First-principles data

[GGA-PBEsol] HfWMo2Si8 [Cmmm], neutral interstitial hydrogen (H_i), 24-atom cell: density of states within about 0.4 eV of the Fermi level = 0.215 states/eV per atom
[rev-vdW-DF2] L12 Ni3Sn [Pm-3m], tungsten substitutional on tin (W_Sn), 1 in 8: density of states within about 0.4 eV of the Fermi level = 0.582 states/eV per atom
[HISS] antiperovskite La3AlN [Pm-3m], Ga substituting for Al, 1 in 8: density of states within about 0.4 eV of the Fermi level = 0.394 states/eV per atom
[HSE12] Pd2AgSn4 [R-3m], arsenic substitutional on tin (As_Sn) (10-fold site), 1 in 16: density of states within about 0.4 eV of the Fermi level = 0.311 states/eV per atom